First-principles data

formula & symmetry & theory & result \\
\hline
Li12HgCd5S12 & #35 & HSE06 & calculated band gap with SOC 2.78 eV \\
In15GeIrSi7O40 & #1 & r2SCANh & calculated band gap with SOC 1.56 eV; signed distance to the hull of all other phases (positive above) 78 meV/atom \\
Ca12Mg6Sb4As2S9 & #12 & HSE06 & calculated band gap with SOC 1.51 eV \\
Cs16Ag7In8RhCl48 & #225 & HSEsol & calculated band gap with SOC 1.27 eV; D_calc 4.14 g cm⁻³; signed distance to the hull of all other phases (positive above) 17 meV/atom \\